DFT results

| Compound | Symmetry | Case | Method | Remark | Maximum atomic moment m$_{max}$ within the LDA [μB] |
|---|---|---|---|---|---|
| PrCo2As2 (praseodymium cobalt arsenide) | I4/mmm | compare: mixture | LDA | 4f moments left out | 0.69 |